Calculated properties

Task: estimate the r2SCAN+rVV10 result for HoK2Se4Y (space group P2/m, monoclinic).
Answer: shortest Ho–Se bond length 2.86 Å, shortest Y–Se bond length 2.87 Å and shortest K–Se bond length 3.26 Å

Task: estimate the r2SCAN+U result for BaCoLa2O5 (space group Immm, orthorhombic).
Answer: average volume per atom 15.6 Å3/atom

Q: What does r²SCAN give for Gd2(C2O4)(HPO3)2·4H2O (space group P-1, triclinic)?
A: The ΘCW is -0.48 K.

Task: estimate the r²SCAN result for InLaNi5 (space group P63/mmc, hexagonal).
Answer: average Bader charge of La 1.40 e, average Bader charge of Ni -0.33 e and average Bader charge of In 0.23 e

Task: estimate the r²SCAN result for AgAuPt2 (space group R3m, rhombohedral).
Answer: nearest-neighbour Ag–Ag distance 2.81 Å, nearest-neighbour Au–Au distance 2.81 Å and nearest-neighbour Pt–Pt distance 2.81 Å

Q: What does r²SCAN give for Ag4Ca3Zn4 (space group C2/m, monoclinic)?
A: The average volume per atom is 21.6 Å3/atom.

Task: estimate the r²SCAN result for CuPuS4Zr (space group Imma, orthorhombic).
Answer: Cu-3d N(EF) per eV per Cu atom 0.009, Pu-6d N(EF) per eV per Pu atom 0.027, Pu-5f N(EF) per eV per Pu atom 1.22, Zr-4d N(EF) per eV per Zr atom 0.095 and S-3p N(EF) per eV per S atom 0.017

Task: estimate the r²SCAN result for the 119Sn Mössbauer resonance in Pd2Sc2Sn (space group R-3m, rhombohedral).
Answer: δ(Sn) relative to CaSnO3 or SnO2 1.46 mm/s, quadrupole splitting ΔEQ of Sn 0.41 mm/s, Vzz(Sn) -4.93 ×10²¹ V/m² and EFG asymmetry parameter η at the Sn site 0.00